HISS predicts that a regular Si atom (as a self-trapping site) near the interface of HfO2/SiO2 on Si(110) (0.2 Å into the amorphous HfO2 from interface 3, the second interface of SiO2 with HfO2, at a site bonded to 4 O) (remark: one site in one model; shallow levels aren't counted) has a q for all E_F within the Si band gap of 0.00 e.